Within r2SCAN+rVV10, a surface C atom (bonded to 3 H, and to W of the adsorbate; 1.2 Å above the adsorbate-free surface's top heavy atom) beside reacted WF6 (split into CH3F5W (with CH3 from the slab, with no bond to the surface) and F (on Si)) on α-cristobalite SiO2(101) with 4.9 Si-CH3 per nm² (coverage 0.61 per nm²) (remark: other products may be lower) is found to have a shortest bond length C-H of 1.09 Å, a longest bond length C-H of 1.10 Å and a bond length C-W (to the adsorbate) of 2.11 Å.
A C atom (bonded to 2 H and 2 C, and to Ru of the surface) of intact adsorbed 3-hexyne on pristine ruthenium (0001) substrate (adsorbate coverage of 0.99 per nm²) was studied in r2SCAN+rVV10, where its shortest bond length C-H equals 1.10 Å, its longest bond length C-H equals 1.13 Å, its shortest bond length C-C equals 1.51 Å, its longest bond length C-C equals 1.52 Å, its bond length C-Ru (to the surface) equals 2.57 Å and its height above the adsorbate-free surface's top heavy atom equals 2.5 Å.
A C atom (bonded to 3 H and C) of intact adsorbed EtI on pristine copper (111) substrate (adsorbate coverage of 1.14 per nm²) was studied in r2SCAN+rVV10, where its shortest bond length C-H equals 1.09 Å, its longest bond length C-H equals 1.10 Å, its bond length C-C equals 1.50 Å and its height above the adsorbate-free surface's top heavy atom equals 3.5 Å.
A C atom (bonded to 3 H and N; one of 4 alike) of intact adsorbed SiMe2(NMe2)2 on a-HfO2 (6.7 OH/nm²) (adsorbate coverage of 0.84 per nm²) was studied in r2SCAN+rVV10 (remark: one small patch, and a learned potential made the glass), where its shortest bond length C-H equals 1.08 Å, its longest bond length C-H equals 1.10 Å, its bond length C-N equals 1.48 Å and its height above the adsorbate-free surface's top heavy atom equals -0.7 Å.
Within r2SCAN+rVV10, a C atom (in C4H10AlO; bonded to 3 H and Al) of the adsorbed product of the step N-H* + AlMe2(OiPr) → N-AlMe(OiPr)* + CH4 on β-Si3N4(0001) (6.0 NH2/nm², 6.0 NH/nm²) (adsorbate coverage of 0.67 per nm²) (remark: the product may have lower forms) is found to have a shortest bond length C-H of 1.09 Å, a longest bond length C-H of 1.10 Å, a bond length C-Al of 2.00 Å and a height above the adsorbate-free surface's top heavy atom of 1.9 Å.
Within r2SCAN+rVV10, a C atom (in C2H6N; bonded to 3 H and N; one of 2 alike) of the adsorbed product of the step SiMe3(NMe2) → SiMe3* + NMe2* on clean α-Al2O3(0001) (adsorbate coverage of 0.73 per nm²) (remark: the product may have lower forms) is found to have a shortest bond length C-H of 1.09 Å, a longest bond length C-H of 1.11 Å, a bond length C-N of 1.45 Å and a height above the adsorbate-free surface's top heavy atom of 3.0 Å.
A C atom (in C4H10Ga; bonded to 2 H, C and Ga; one of 2 alike) of reacted GaEt3 (split into C4H10Ga (on Si) and C2H5 (on Si)) on clean Si(100)-p(2×2) surface with asymmetric dimers (adsorbate coverage of 0.85 per nm²) was studied in r2SCAN+rVV10 (remark: other products may be lower), where its shortest bond length C-H equals 1.09 Å, its longest bond length C-H equals 1.10 Å, its bond length C-C equals 1.53 Å, its bond length C-Ga equals 1.97 Å and its height above the adsorbate-free surface's top heavy atom equals 3.0 Å.
A C atom (bonded to 3 H and C) of intact adsorbed HexSH on Mo(110) surface with a 1/2 ML (2×1) oxygen overlayer in threefold sites (adsorbate coverage of 0.89 per nm²) was studied in r2SCAN+rVV10 (remark: at best metastable, as a reacted form is lower), where its shortest bond length C-H equals 1.09 Å, its longest bond length C-H equals 1.10 Å, its bond length C-C equals 1.52 Å and its height above the adsorbate-free surface's top heavy atom equals 2.5 Å.
Within r2SCAN+rVV10, a C atom (bonded to 3 H and C; 1.8 Å above the adsorbate-free surface's top heavy atom) of intact adsorbed C2H6 on p(2×2)-O/Ir(111) (0.25 ML, fcc hollow) (adsorbate coverage of 0.98 per nm²) is found to have a shortest bond length C-H of 1.09 Å, a longest bond length C-H of 1.13 Å and a bond length C-C of 1.51 Å.
Within r2SCAN+rVV10, a C atom (bonded to 2 H, and to 3 Rh of the surface) of intact adsorbed CH2 on pristine rhodium (111) substrate (adsorbate coverage of 1.01 per nm²) (remark: at best metastable, as a reacted form is lower) is found to have a shortest bond length C-H of 1.10 Å, a longest bond length C-H of 1.21 Å, a shortest bond length C-Rh (to the surface) of 2.00 Å, a longest bond length C-Rh (to the surface) of 2.16 Å and a height above the adsorbate-free surface's top heavy atom of 1.4 Å.
Within r2SCAN+rVV10, a C atom (bonded to 3 H and N; one of 4 alike) of intact adsorbed SiMe2(NMe2)2 on a-InGaZnO4 (6.9 OH/nm²) (adsorbate coverage of 0.86 per nm²) (remark: one small patch, and a learned potential made the glass; the surface is metastable, as it has a lower form; a bond of the surface opens) is found to have a shortest bond length C-H of 1.09 Å, a longest bond length C-H of 1.10 Å, a bond length C-N of 1.47 Å and a height above the adsorbate-free surface's top heavy atom of 2.1 Å.
A C atom (in C6H18N3Sn; bonded to 3 H and N; C-N 1.47 Å) of reacted Sn(NMe2)4 (split into C6H18N3Sn (on Al and Ru) and C2H6N (on Al and Ru)) on bare RuAl(110) surface (adsorbate coverage of 1.00 per nm²) was studied in r2SCAN+rVV10 (remark: other products may be lower), where its shortest bond length C-H equals 1.09 Å, its longest bond length C-H equals 1.13 Å and its height above the adsorbate-free surface's top heavy atom equals 2.6 Å.